Calculated properties

[r2SCAN+rVV10] SnTi4Te [I4mm]: volume = 19 Å³/atom
[r²SCAN] GaZn2Cu3 [P4/mmm]: root-mean-square Fermi velocity = 12.94 10⁵ m/s, plasma frequency along a = 8.79 eV, plasma frequency along b = 8.79 eV, plasma frequency along c = 8.12 eV
[r2SCAN+rVV10] RbGaSnTe4 [P4/nbm]: bulk modulus = 14 GPa
[HSE06] Ru2HfSi [Fm-3m]: theoretical least direct gap = 0.91 eV
[r²SCAN] SnAl4K2Te8 [C2]: volume = 33 Å³/atom
[r²SCAN] Ga [Pnnm], (100) surface: work function = 4.2 eV; vs observed: Ga (orthorhombic, Cmce): work function = 4.2 eV
[r2SCAN+rVV10] Ga2RbCsO4 [Pbca]: formation energy = -2.0 eV/atom
[r²SCAN] Zr3B4Se [P-6m2]: net magnetic moment = 0.0 μB/atom
[r2SCANh] NiGe2SiO7 [P1]: volume = 10 Å³/atom
[HSE06+D3] As2Te2S [R-3m]: theoretical least direct gap = 0.83 eV, theoretical band gap with spin-orbit coupling = 0.51 eV, density = 6.14 g/cm³, energy above competing phases = 18 meV/atom
[harmonic phonons in HSE06 (as a correction to r2SCAN's)] Hf2Be3O7 [P-421m]: lowest optical phonon at Γ (negative if imaginary) by HSE06 = 65 cm⁻¹, highest phonon at Γ without the LO shift by HSE06 = 1003 cm⁻¹, lowest phonon among the waves that double the cell (negative if imaginary) by HSE06 = -34 cm⁻¹, most imaginary phonon (negative, or 0 if there is none) by HSE06 = -34 cm⁻¹, highest phonon by HSE06 = 1098 cm⁻¹
[r2SCAN, from the Fermi surface] SbTe4 [P21/m]: mean plasma frequency in r2SCAN = 5.43 eV